Crystal & Space group & Case & Functional & Remark & Result \\
\hline
•Si≡C3 center with O added close to the SiO$_{2}$/4H-SiC{0001} interface of model 3 & - & 0.7 Å deep in 4H-SiC, interface 1, Si-face (0001) 4H-SiC/SiO$_{2}$ & HSE06 hybrid DFT & one site in one model & integrated spin density in charge state -1 0.00 μ_B; shortest bond distance from the O atom, to a neighbouring Si, charge state -1 1.547 Å; IAO-based partial atomic charge on O at total charge -1 -1.01 e \\
zinc-blende ZnS(110) with one H$_{2}$S per top-layer Zn, one in three split into SH and H, with adsorbed O$_{2}$ & - & associative (non-dissociative) adsorption at 0.82 nm⁻² & RPBE-D3//r²SCAN+rVV10 & not checked against measurements; at best metastable, as a reacted form is lower in r2SCAN+rVV10 & adsorption energy (negative if bound) -0.10 eV \\
(111) facet of CdF$_{2}$ & - & ligand transfer F* + SiHCl(CH3)2 → Cl* + SiHF(CH3)2, which hands Cl to a top Cd atom (originally bonded to 7 F), 1.50 nm² surface cell & rev-vdW-DF2//r²SCAN+rVV10 & not checked against measurements & energy of the most stable bound state found, relative to the separated reactants -1.50 eV; ΔE$_{rxn}$ from the most strongly bound state found to the separated products 0.40 eV \\
fluorinated m-ZrO$_{2}$($\bar{1}$11) with 18.0 F/nm² & - & reaction Zr(CH3)* + 3 F* → Zr vacancy + ZrF3(CH3)(g) at a top Zr atom (originally bonded to 6 F; already out on the surface, 6.4 Å from its lattice site), reconstructed surface, 1.33 nm² cell & RPBE//r²SCAN+rVV10 & not checked against measurements; includes a rearrangement of the surface; the surface has many rebuilt forms, and lower ones may exist; the surface is metastable, as it has a lower form & desorption energy (E$_{des}$) of the etch product -1.16 eV \\
the reaction HCOOH* → HCO* + OH* on Ir(211) precovered with 1.6 acac per nm² & - & 1.82 nm² cell, acac: acetylacetonate & harmonic transition-state theory on RPBE//rev-vdW-DF2 & the layer rearranges into a lower form than its reference; the layer has a lower arrangement that the search missed; counts from the reactant's rearranged layer; the top may be too high, as its layer is in a higher form than the reactant's; the search may have missed a lower arrangement of the layer & log10(k$_{f}$/s⁻¹) at 200 °C 3.3; log10(k$_{f}$/s⁻¹) at 300 °C 4.8; log10(k$_{f}$/s⁻¹) at 400 °C 5.8 \\
bilayer of H-MoSeTe (Te-Mo-Se from the bottom) on H-MoSeTe (Se-Mo-Te from the bottom) in AbA AbA stacking & - & stacking order: bottom → top, anions: uppercase & DFT-LDA & not checked against measurements & energy difference ΔE with respect to the AbA BcB stacking order 70.90 meV per unit cell; interlayer spacing d (between the facing atomic planes) 4.211 Å \\
Mg on the Ni site at the (011) twin boundary in MnP-type NiSi & - & Γ = 1/0.66 atoms/nm² & r2SCAN meta-GGA & not checked against measurements & minimum segregation energy over all sites, relative to a substitutional site in bulk NiSi (negative if bound) -0.84 eV \\
bare tetragonal SrTiO3(001), TiO2-ended & - & ordered monolayer of the phosphonic acid C18H39O3P (R-PO(OH)2 → RPO3H* + H*, R = octadecyl, H* on a surface anion), grafting density 3.3 molecules/nm², 1 per simulation cell & rev-vdW-DF2 & not checked against measurements & ΔE$_{rxn}$ per molecule (vs uncoated surface + gas, negative if favourable) -4.57 eV; SAM formation energy per area vs the unfunctionalized surface and gas-phase precursor (favorable when negative) -15.1 eV/nm² \\
adsorbate-free Ta (110) facet & - & surface Ta atom (bonded to 10 Ta, and to Cl and W of the adsorbate; 0.1 Å above the adsorbate-free surface's top heavy atom) beside the adsorbed product of the step WCl4* → WCl3* + Cl* (earlier: WCl5 dissociates at its bond to Cl), adsorbed at an areal density of 0.81/nm² & RPBE ΔSCF on r²SCAN+rVV10 geometries & its lab check passed, but had no case like this; the product may have lower forms & E$_{B}$(Ta 4f7/2) (E$_{F}$ = 0, calibrated to one experimental line) 22.14 eV; Ta 4f7/2 chemical shift referenced to the substrate's own Ta 4f7/2 line 0.57 eV \\
ZB GaAs & - & Au interstitial (Au$_{i}$), q = +1, defect density 1×10²⁰ cm⁻³, without phonon-carrier scattering & r²SCAN + T-matrix and Boltzmann transport & this method missed its lab check on dopants that give free carriers; the defect's scattering is probably a little low & lattice thermal conductivity κ$_{L}$ at room temperature with the defect modeled as a massless force-constant perturbation 19.6 W m⁻¹ K⁻¹ \\
uncovered (10$\bar{1}$0) surface of hexagonal wurtzite-type ZnO & - & ordered monolayer of the alcohol C8H18O (R-OH → RO* + H*, R = octyl, H* on a surface anion), grafting density 2.98 molecules/nm², 1 per simulation cell & BEEF-vdW on rev-vdW-DF2 geometries & this kind of calculation missed its lab check; such changes were mostly too negative & coating-induced vacuum level shift without band bending -0.64 eV \\
heavily titanium-doped ZnO (P63mc, 6.25% of the zinc replaced, 2.6×10²¹ dopant atoms/cm³) & - & neutral dopants in periodic images, cell of undoped host at r2SCAN, C$_{s}$, no SOC & LAK on r²SCAN geometries & not checked against measurements; another form is close in energy, and other methods may prefer it & total magnetization per dopant atom 1.02 μ_B; local magnetic moment of Ti 0.88 μ_B; magnetic moment on the nearest neighbors of Ti 0.01 μ_B \\
reaction of TiH$_{3}$Cl with H$_{2}$ to form TiH$_{4}$ and HCl in the gas phase & - & - & ωB97X-D3(BJ) & - & Ti–Cl interatomic distance for the bond that reacts in the first reactant 2.17 Å; Mayer's bond order for the reacting titanium-chlorine bond in the first-listed reactant 1.12; q(Ti) (Hirshfeld, reactant 1) 0.52 e; reacting H–H bond distance in reactant 2 0.76 Å; Mayer bond index of the reacting H–H bond of the second reactant 1.00 \\
In-Ga-O in the amorphous phase (In:Ga at. ratio 1:5) & - & O atom (bonded to 3 Ga; 3.46 Å from the defect) at an O vacancy (charge +2; the missing O was bonded to 3 Ga; nearest metals Ga at 2.1 Å, Ga at 2.5 Å, Ga at 2.8 Å, Ga at 3.1 Å and Ga at 3.2 Å) & HSE06 on r²SCAN geometries & such values missed their lab check; a learned potential made the glass & ¹⁷O quadrupole coupling constant (C_Q) 5.22 MHz \\
wurtzite GaN & #186 & As–F complex (As$_{N}$–F$_{N}$), charge +1, spin 1/2, about C1 symmetry, nucleus: Ga with 4 N at 1.93 to 1.95 Å, 5.1 Å from the atom with the most spin & HSE06 hybrid DFT & this charge is never the stable one; the isotropic part lacks core polarization & ⁶⁹Ga isotropic hyperfine coupling 45.4 MHz; dipolar hyperfine coupling T(⁶⁹Ga) (A∥ = A$_{iso}$ + 2T) 3.12 MHz \\
TiN & Fm-3m & randomly placed Mo atoms on Ti sites, 12.0 per 100 lattice sites, or 24% of the Ti sites & DFT (PBEsol) & - & typical spacing from one molybdenum atom to the closest other molybdenum atom 2.74 Å; typical distance d(Mo–Ti) to the closest Ti atom 2.80 Å; typical distance d(Mo–N) to the closest N atom 2.11 Å; typical spacing from one titanium atom to the closest other titanium atom 2.93 Å; typical distance d(Ti–N) to the closest N atom 2.06 Å; typical spacing from one nitrogen atom to the closest other nitrogen atom 2.90 Å \\